DFT results

compound  symmetry  functional  volume [Å³/atom]
Mn₃Ni₄Sb₃  I4̄m2  r2SCAN meta-GGA  15.8